Calculated properties

compound	space group	method	remark	result
SnPb3Te4	Pm-3m, No. 221	WC	-	cell volume per atom 33.4 Å3/atom
CsScSe2	P-3m1	DFT (LDA)	doubtful	conduction-band effective mass 0.55 mₑ
Ta2ZnAl	I4/mmm, No. 139	SOGGA	-	calculated E_gap 0.00 eV
Ba2ZrTiO6	Fm-3m, No. 225	DFT-r2SCAN	-	crystallographic density D_x 6.162 g/cm^3; average distance from each atom to its closest neighbor 2.181 Å; length of lattice vector a 8.191 Å; average of the 5 shortest interatomic distances from the Ba site 2.896 Å